optB88-vdW//rev-vdW-DF2 gives the reaction SiBr3* → SiBr2* + Br* on Si-terminated Mo5Si3(110) (remark: not checked against measurements) a ΔE$_r$ (each adsorbed species calculated separately) of -1.02 eV.

rev-vdW-DF2 with spin-orbit coupling predicts that a bilayer of GaSe-type GaInS2 (S-Ga-In-S from the bottom) on PtSe2 in AbC BaaB stacking (sites lettered from the bottom, anions in capitals, strained to a common lattice) (remark: not checked against measurements) has a valence-band maximum (VBM) energy referenced to the upper vacuum level, at a fraction 0.25 of the path from Γ to K of -5.957 eV, a contribution of layer 1 from the bottom to the valence band maximum of 80 %, a contribution of layer 2 from the bottom to the valence band maximum of 20 %, a vacuum-aligned CBM (top-side vacuum, 0.48 of the way from Γ to M) of -4.834 eV, a layer-projected weight of the conduction band minimum (CBM) on layer 1 from the bottom of 94 % and a layer-projected weight of the conduction band minimum (CBM) on layer 2 from the bottom of 6 %.